Relaxed structures from a DFT study of Ni(tmeda)Cl2 adsorbed on Al/Ni-terminated NiAl(110) precovered with 3.0 CH3CH(CH2)CH3 per nm²

They can include metastable forms and reference structures, such as a clean host or a free molecule. Learned potentials proposed many of the starting structures, and made any amorphous part.

A slab (Al56C26Cl2H61N2Ni57, net moment 0.9 μB), relaxed in rev-vdW-DF2 with the first 56 atoms held:
204
Lattice="14.112 0 0 -4.704 11.6418 0 0 0 27.5" pbc="T T F"
Ni 0 0 6
Ni 7.056 0 6
Al 4.704 0.832 6
Al 11.76 0.832 6
Ni 2.352 1.663 6
Ni 9.408 1.663 6
Al 0 2.495 6
Al 7.056 2.495 6
Ni 4.704 3.326 6
Ni 11.76 3.326 6
Al 2.352 4.158 6
Al 9.408 4.158 6
Ni 0 4.989 6
Ni 7.056 4.989 6
Al -2.352 5.821 6
Al 4.704 5.821 6
Ni 2.352 6.652 6
Ni 9.408 6.652 6
Al 0 7.484 6
Al 7.056 7.484 6
Ni -2.352 8.316 6
Ni 4.704 8.316 6
Al 2.352 9.147 6
Al 9.408 9.147 6
Ni 0 9.979 6
Ni 7.056 9.979 6
Al -2.352 10.81 6
Al 4.704 10.81 6
Ni 3.528 0 8.037
Ni 10.584 0 8.037
Al 1.176 0.832 8.037
Al 8.232 0.832 8.037
Ni 5.88 1.663 8.037
Ni 12.936 1.663 8.037
Al 3.528 2.495 8.037
Al 10.584 2.495 8.037
Ni 1.176 3.326 8.037
Ni 8.232 3.326 8.037
Al -1.176 4.158 8.037
Al 5.88 4.158 8.037
Ni 3.528 4.989 8.037
Ni 10.584 4.989 8.037
Al 1.176 5.821 8.037
Al 8.232 5.821 8.037
Ni -1.176 6.652 8.037
Ni 5.88 6.652 8.037
Al 3.528 7.484 8.037
Al 10.584 7.484 8.037
Ni 1.176 8.316 8.037
Ni 8.232 8.316 8.037
Al -1.176 9.147 8.037
Al 5.88 9.147 8.037
Ni -3.528 9.979 8.037
Ni 3.528 9.979 8.037
Al 1.176 10.81 8.037
Al 8.232 10.81 8.037
Al 4.699 0.846 10.045
Ni 9.389 1.661 9.987
Al 7.036 2.495 10.009
Ni 4.69 3.337 9.997
Al 2.351 4.177 10.013
Ni -2.323 8.313 10.002
Al -2.336 10.83 10.011
Al 4.691 10.81 10.007
Al 11.767 0.858 10.077
Ni 2.325 1.683 10.054
Al -0.022 2.5 10.081
Ni 11.76 3.364 10.117
Al 9.403 4.174 10.075
Ni -0.027 5.005 10.063
Ni 7.08 5.01 10.076
Al 4.702 5.817 10.058
Al 11.75 5.841 10.125
Ni 9.368 6.649 10.134
Ni 2.364 6.678 10.089
Al -0.025 7.468 10.084
Al 7.06 7.515 10.082
Ni 4.661 8.283 10.051
Al 2.351 9.153 10.061
Al 9.392 9.161 10.062
Ni 0.03 10 10.06
Ni 7.063 10.012 10.069
Ni 2.308 11.635 10.08
Ni 0 0.008 10.165
Ni 3.548 0.023 11.924
Ni 5.878 1.69 11.935
Ni 8.136 3.252 11.922
Ni 1.242 3.377 11.924
Ni 1.177 8.343 11.927
Ni -3.436 10.019 11.893
Ni 3.535 10.02 11.927
Ni 5.808 11.622 11.924
Ni 12.921 1.682 12.05
Ni 3.508 4.977 11.953
Ni 5.856 6.651 11.96
Al 10.639 7.536 12.041
Al 8.228 0.832 12.129
Al 10.512 2.443 12.083
Al 5.835 4.163 12.133
Ni 10.53 4.966 12.069
Al 1.183 5.824 12.107
Ni 8.235 8.358 12.054
Al 5.822 9.138 12.071
Al -1.16 9.184 12.103
Al 3.556 2.508 12.166
Al -1.178 4.204 12.193
Al 1.213 0.852 12.28
Al 8.18 5.861 12.299
Ni -1.152 6.695 12.289
Al 8.162 10.84 12.269
Al 3.529 7.467 12.481
Al 1.188 10.836 12.526
H 8.484 8.54 13.889
H 10.268 4.993 13.952
C 9.186 5.331 14.048
C 8.269 9.654 13.995
H 8.139 3.439 14.203
Cl -1.08 2.808 14.328
C -1.038 6.679 14.336
H 9.215 10.02 14.433
H 6.853 1.214 14.533
H 3.832 4.986 14.489
C 3.229 7.761 14.493
H -3.318 8.316 14.49
Cl 1.403 0.679 14.633
H -0.028 6.294 14.561
H 9.281 6.271 14.624
H -0.85 8.838 14.594
H 3.44 8.834 14.641
H 6.187 9.425 14.582
C 1.066 10.972 14.578
H 11.235 0.196 14.663
H -1.747 5.906 14.683
H 2.149 7.636 14.703
H -0.003 11.215 14.724
H 6.539 5.306 14.796
H 3.84 11.014 14.831
C 8.456 4.26 14.887
C 7.141 9.775 15.039
H 1.238 9.979 15.031
H 5.119 6.984 15.177
C -1.26 7.97 15.15
C 6.656 0.391 15.255
C -2.735 8.241 15.424
H 10.238 3.147 15.457
C 7.198 4.826 15.537
C 3.634 5.457 15.467
C 4.055 6.924 15.479
C 6.931 11.221 15.486
H 2.55 5.37 15.645
C 3.299 11.457 15.684
H 12.59 0.04 15.796
C 9.376 3.641 15.934
H 7.498 7.805 15.906
H 6.621 4.034 16.04
H 10.939 7.432 16.034
H -2.871 9.195 15.958
H 8.651 0.594 16.117
H 5.042 1.571 16.102
Ni 0.33 2.02 16.068
H 4.163 4.871 16.238
C 7.43 8.855 16.231
H 7.461 5.589 16.291
H 0.568 7.74 16.341
H 6.224 11.276 16.33
C 5.941 1.038 16.445
H 12.264 4.358 16.378
H 0.397 5.01 16.442
H 3.155 10.667 16.441
H 8.845 2.891 16.543
C -0.507 7.925 16.488
H 9.755 4.424 16.613
H 2.826 0.036 16.722
H 8.391 9.12 16.703
C 3.938 7.492 16.901
H 4.241 8.55 16.936
H 6.593 1.763 16.963
H -0.613 8.88 17.031
H 6.64 8.924 16.995
H -4.092 10.794 17.011
H -0.911 7.124 17.131
H 5.636 0.271 17.178
H 11.685 2.958 17.315
C 12.365 3.818 17.325
H 2.894 7.434 17.256
H 3.229 1.646 17.359
C 0.55 4.507 17.404
N -0.359 3.342 17.475
H 1.597 4.189 17.463
C 2.679 0.72 17.566
H 4.57 6.929 17.61
N 1.245 1.029 17.719
C -4.205 11.411 17.91
H 8.839 11.613 18.054
H 12.095 4.494 18.16
H 0.334 5.223 18.223
H 3.079 0.253 18.488
C -0.246 2.659 18.783
H -3.814 10.855 18.786
C 1.071 1.922 18.884
H 13.022 1.958 18.861
H 1.907 2.636 18.887
H -0.343 3.39 19.611
H 1.126 1.351 19.831
